Simulation summary

Q: What does HSE06 give for monoclinic Mo<sub>2</sub>TaNbAs<sub>6</sub> (Cm, No. 8) (at 12 GPa)?
A: The density of states within about 0.2 eV of the Fermi energy is 0.267 states/eV per atom.